Mo(110), with half a layer of O in threefold hollows (2×1), surface Mo atom (bonded to H, O and 10 Mo, and to Si of the adsorbate; 1.1 Å below the adsorbate-free surface's top heavy atom) beside reacted trisilylamine (split into H6NSi3 (on Mo and O) and 3 × H (on Mo)), coverage 0.89 per nm² | r2SCAN+rVV10 (remark: other products may be lower) | length of the Mo–H bond 2.02 Å | length of the Mo–O bond 2.13 Å | shortest Mo-Mo bond distance 2.61 Å | maximum bond distance r_max(Mo–Mo) 3.30 Å | d(Mo–Si_ads) 2.64 Å